PET-OMat-S (machine-learned potential) run on ordered Mg0.5Zn0.5O in P4/mmm, In_Mg defect, site fraction 1/8 finished: energy of substitution = 4.35 eV
DFT (LDA) run on Al2Ga2N3P in Pm, O_N defect (site 3 of 3), site fraction 1/12 finished: energy of substitution = -1.38 eV